DFT results

According to PBE, Pb2TiRuO6 (space group Pmm2) (+1.6% biaxial strain in the (001) plane) has a magnetic moment of 0.1 Bohr magnetons per atom.

At the LDA level, cubic RePtSb (space group F-43m) (in the MnPtSb lattice) shows a magnetic moment of 0.2 Bohr magnetons per atom.

According to HSE06, BaSrMn2O5 (space group Pmc21) (spins alternating (010) planes) has a magnetic moment of 0.0 Bohr magnetons per atom.

At the PBE+U level, Co-åkermanite (Ca2CoSi2O7) shows a magnetic moment of 0.0 Bohr magnetons per atom.